PBEsol predicts that cubic HfSrO₃ has a bulk modulus of 174 GPa.

PET-OMat-S (machine-learned potential) predicts that PtCu4 (space group R-3m) has a bulk modulus of 160 GPa.